DFT results

HSE06 on r2SCAN geometries predicts that an O atom (bonded to 2 Ga and 1 Zn; 2.91 Å from the defect) (the higher in coupling of 2 such) at an O vacancy holding one H (charge -1; as H on metal; the missing O was bonded to 1 Ga and 2 Zn; nearest metals Ga at 1.6 Å, Zn at 2.4 Å, Zn at 2.8 Å, Zn at 3.3 Å and Ga at 3.3 Å) in low-density non-crystalline InGaZnO4 (mass density 5.53 g/cm³) (remark: such values missed their lab check; a learned potential made the glass; metals trap two of the electrons, and in HSE06 such forms are almost never as stable as charge +1) has a quadrupole coupling C_Q of ¹⁷O of 5.49 MHz. HSE06 on r2SCAN geometries gives an O atom (bonded to 2 In and 1 Ga; 3.30 Å from the defect) at an O vacancy (charge 0; the missing O was bonded to 1 In, 1 Ga and 1 Zn; nearest metals In at 1.9 Å, Zn at 2.0 Å, Ga at 2.0 Å, Zn at 3.2 Å and Zn at 3.3 Å) in amorphous InGaZnO_x (In/Ga/Zn molar ratio 1/1/4) (remark: such values missed their lab check; a learned potential made the glass; it may ionize in a larger cell) a quadrupole coupling C_Q of ¹⁷O of 4.26 MHz. r2SCAN predicts that an O atom (bonded to 1 In, 1 Ga and 1 Zn; 3.76 Å from the defect) at interstitial H (charge -1; as a hydroxyl; nearest metals Zn at 2.3 Å, Zn at 2.4 Å, In at 2.5 Å, Zn at 2.8 Å and Zn at 3.1 Å) in amorphous In-Ga-Zn oxide (In:Ga:Zn = 1:1:2) (remark: such values missed their lab check; a learned potential made the glass; metals trap two of the electrons, and in HSE06 such forms are almost never as stable as charge +1) has a quadrupole coupling C_Q of ¹⁷O of 3.64 MHz and a field-gradient asymmetry η of 0.58. r2SCAN gives an O atom (bonded to 3 Ga at 1.83 to 2.05 Å) in amorphous indium-gallium oxide (1:5 In:Ga) (melt-quench model no. 2, without defects) (remark: such values missed their lab check; a learned potential made the glass) a quadrupole coupling C_Q of ¹⁷O of 5.67 MHz and a field-gradient asymmetry η of 0.34. HSE06 on r2SCAN geometries gives an O atom (bonded to 2 In and 2 Zn at 1.96 to 2.12 Å) in amorphous In-Ga-Zn oxide (In:Ga:Zn = 4:2:3) (defect-free, quenched sample 4) (remark: such values missed their lab check; a learned potential made the glass) a quadrupole coupling C_Q of ¹⁷O of -1.69 MHz. LAK on r2SCAN geometries gives an O atom (bonded to 2 In and 2 Zn; 3.65 Å from the defect) at an O vacancy (charge +2; the missing O was bonded to 3 In and 1 Zn; nearest metals In at 2.4 Å, In at 2.5 Å, In at 2.6 Å, Zn at 2.8 Å and In at 3.5 Å) in amorphous InGaZnO_x (In/Ga/Zn molar ratio 3/1/2) (remark: such values missed their lab check; a learned potential made the glass) a quadrupole coupling C_Q of ¹⁷O of -2.32 MHz. r2SCAN predicts that an O atom (bonded to 1 Ga and 3 Zn; 3.56 Å from the defect) at an O vacancy (charge 0; the missing O was bonded to 4 Zn; nearest metals Zn at 1.6 Å, Zn at 1.7 Å, Zn at 1.7 Å, Zn at 1.9 Å and Zn at 3.7 Å) in amorphous gallium-zinc oxide (1:5 Ga:Zn) (remark: such values missed their lab check; a learned potential made the glass) has a quadrupole coupling C_Q of ¹⁷O of -3.03 MHz and a field-gradient asymmetry η of 0.66. LAK on r2SCAN geometries gives an O atom (bonded to 2 In and 2 Ga; 3.34 Å from the defect) at an O vacancy (charge +2; the missing O was bonded to 1 In and 2 Ga; nearest metals Ga at 2.3 Å, Ga at 2.3 Å, Ga at 2.6 Å, Ga at 2.8 Å and In at 3.1 Å) in amorphous indium-gallium oxide (1:1 In:Ga) (remark: such values missed their lab check; a learned potential made the glass) a quadrupole coupling C_Q of ¹⁷O of -2.84 MHz. LAK on r2SCAN geometries gives an O atom (bonded to 2 In, 1 Ga and 1 Zn; 3.84 Å from the defect) at an O vacancy (charge +2; the missing O was bonded to 1 In, 1 Ga and 1 Zn; nearest metals Zn at 2.4 Å, In at 2.5 Å, Ga at 2.8 Å, Zn at 3.1 Å and Zn at 3.3 Å) in amorphous In-Ga-Zn oxide (In:Ga:Zn = 1:3:2) (remark: such values missed their lab check; a learned potential made the glass) a quadrupole coupling C_Q of ¹⁷O of 2.47 MHz. HSE06 on r2SCAN geometries predicts that an O atom (bonded to 3 Ga; 3.30 Å from the defect) at an O vacancy holding one H (charge -1; as H on metal; the missing O was bonded to 3 Ga; nearest metals Ga at 1.3 Å, Ga at 1.8 Å, Ga at 2.5 Å, Ga at 3.0 Å and Ga at 3.1 Å) in amorphous Ga2O3 (a-Ga2O3) (remark: such values missed their lab check; a learned potential made the glass; metals trap two of the electrons, and in HSE06 such forms are almost never as stable as charge +1) has a quadrupole coupling C_Q of ¹⁷O of 5.36 MHz. LAK on r2SCAN geometries gives an O atom (bonded to 1 In and 2 Ga; 2.88 Å from the defect) at an O vacancy holding one H (charge +1; as H on metal; the missing O was bonded to 1 In and 2 Ga; nearest metals Ga at 1.9 Å, In at 2.5 Å, Ga at 2.9 Å, Ga at 2.9 Å and Ga at 3.3 Å) in amorphous InGaZnO_x (In/Ga/Zn molar ratio 1/4/1) (remark: such values missed their lab check; a learned potential made the glass) a quadrupole coupling C_Q of ¹⁷O of 4.65 MHz. HSE06 on r2SCAN geometries gives an O atom (bonded to 1 In, 1 Ga and 2 Zn; 3.14 Å from the defect) at interstitial H (charge -1; as a hydroxyl; nearest metals Ga at 2.5 Å, Ga at 2.6 Å, Ga at 2.6 Å, Ga at 2.6 Å and In at 2.6 Å) in amorphous InGaZnO_x (In/Ga/Zn molar ratio 1/2/1) (remark: such values missed their lab check; a learned potential made the glass; metals trap two of the electrons, and in HSE06 such forms are almost never as stable as charge +1) a quadrupole coupling C_Q of ¹⁷O of -2.52 MHz. r2SCAN gives an O atom (bonded to 1 In, 1 Ga and 2 Zn; 3.69 Å from the defect) at interstitial H (charge -1; as a hydroxyl; nearest metals Zn at 2.5 Å, In at 2.7 Å, Zn at 2.7 Å, In at 3.0 Å and Ga at 3.1 Å) in amorphous InGaZnO_x (In/Ga/Zn molar ratio 2/2/1) (remark: such values missed their lab check; a learned potential made the glass; metals trap two of the electrons, and in HSE06 such forms are almost never as stable as charge +1) a quadrupole coupling C_Q of ¹⁷O of 2.03 MHz and a field-gradient asymmetry η of 0.54. LAK on r2SCAN geometries gives an O atom (bonded to 2 In and 1 Ga; 3.39 Å from the defect) at an O vacancy (charge 0; the missing O was bonded to 3 In and 1 Ga; nearest metals In at 1.8 Å, Ga at 1.9 Å, In at 2.6 Å, In at 3.4 Å and In at 3.6 Å) in amorphous InGaZnO_x (In/Ga/Zn molar ratio 2/1/1) (remark: such values missed their lab check; a learned potential made the glass) a quadrupole coupling C_Q of ¹⁷O of 4.28 MHz. r2SCAN gives an O atom (neighbours Zn at 1.89 Å (which has 3 O), Zn at 1.97 Å (4 O), Zn at 2.04 Å (4 O), Zn at 2.12 Å (4 O); 3.14 Å from the defect) at an O vacancy (charge +2; the missing O was bonded to 1 In and 3 Zn; nearest metals Zn at 2.2 Å, Zn at 2.6 Å, In at 2.7 Å, Zn at 2.7 Å and Zn at 3.3 Å) in amorphous InGaZnO_x (In/Ga/Zn molar ratio 3/1/1) (remark: such values missed their lab check; a learned potential made the glass) a quadrupole coupling C_Q of ¹⁷O of -1.25 MHz and a field-gradient asymmetry η of 0.56. r2SCAN with semicore states gives an O atom (bonded to 3 Ga at 1.85 to 1.90 Å) in amorphous gallium-zinc oxide (5:1 Ga:Zn) (melt-quench model no. 1, without defects) (remark: such values missed their lab check; a learned potential made the glass) a quadrupole coupling C_Q of ¹⁷O of 6.35 MHz. HSE06 on r2SCAN geometries gives an O atom (bonded to 4 In; 2.61 Å from the defect) at an O vacancy holding two H (charge 0; as two H on metals; the missing O was bonded to 4 In; nearest metals In at 2.0 Å, In at 2.2 Å, In at 2.3 Å, In at 2.6 Å and In at 3.7 Å) in amorphous In2O3 (a-In2O3) (remark: such values missed their lab check; a learned potential made the glass) a quadrupole coupling C_Q of ¹⁷O of 2.26 MHz. r2SCAN gives an O atom (bonded to 4 In; 3.70 Å from the defect) at interstitial H (charge +1; as a hydroxyl; nearest metals Zn at 2.4 Å, In at 2.6 Å, Ga at 2.6 Å, In at 2.8 Å and In at 3.1 Å) in amorphous InGaZnO_x (In/Ga/Zn molar ratio 5/1/3) (remark: such values missed their lab check; a learned potential made the glass) a quadrupole coupling C_Q of ¹⁷O of -0.53 MHz and a field-gradient asymmetry η of 0.76. r2SCAN gives an O atom (bonded to 1 In and 2 Ga; 3.22 Å from the defect) (the lower in coupling of 2 such) at an O vacancy holding one H (charge +1; as H on metal; the missing O was bonded to 1 In and 2 Ga; nearest metals Ga at 1.9 Å, Ga at 2.0 Å, In at 2.3 Å, In at 3.3 Å and Ga at 3.5 Å) in amorphous indium-gallium oxide (1:2 In:Ga) (remark: such values missed their lab check; a learned potential made the glass) a quadrupole coupling C_Q of ¹⁷O of -5.37 MHz and a field-gradient asymmetry η of 0.80. HSE06 on r2SCAN geometries gives an O atom (bonded to 1 In and 3 Zn at 1.96 to 2.23 Å) in amorphous indium-zinc oxide (1:3 In:Zn) (melt-quench model no. 4, without defects) (remark: such values missed their lab check; a learned potential made the glass) a quadrupole coupling C_Q of ¹⁷O of -1.67 MHz. LAK on r2SCAN geometries predicts that an O atom (bonded to 2 In and 1 Ga; 3.51 Å from the defect) at an O vacancy (charge +2; the missing O was bonded to 4 In; nearest metals In at 2.1 Å, In at 2.3 Å, In at 2.7 Å, In at 2.9 Å and In at 3.2 Å) in amorphous InGaZnO_x (In/Ga/Zn molar ratio 10/1/1) (remark: such values missed their lab check; a learned potential made the glass) has a quadrupole coupling C_Q of ¹⁷O of 2.87 MHz.